Computed values

At the hybrid DFT (HSE06) level, Be3ZnO4 (100) in #121 (film thickness 10.0 Å) shows an avg. NN distance r_NN of 1.623 Å, a height difference between the highest and lowest nuclei in the film of 9.760 Å and a min. internuclear distance of 1.462 Å. At the DFT (r2SCAN) level, CoCu8 (101) in #139 (film thickness 9.7 Å) shows an avg. NN distance r_NN of 2.470 Å, a height difference between the highest and lowest nuclei in the film of 8.423 Å and a min. internuclear distance of 2.447 Å.